[DFT-r2SCAN] Al3ZnCu4 [Pmma]: real dielectric function ε_1(633 nm) = -8.2, imaginary part of the dielectric function at 633 nm = 40